With DFT-HSE06, we obtain for Ta2NbWGe2Si6 (space group I4mm) a density of electronic states g(E) within roughly 0.4 eV on either side of the Fermi level of 0.222 states/eV per atom.
Calculations on W2TiMoTe8 (space group P-6m2) (+0.75% uniaxial strain along [11-20]) with r²SCAN+rVV10 yield a density of electronic states g(E) within roughly 0.4 eV on either side of the Fermi level of 0.225 states/eV per atom, an energy difference ΔE with respect to the unstrained lattice of 0.458 meV atom⁻¹ and a tension-positive uniaxial stress of 0.777 GPa.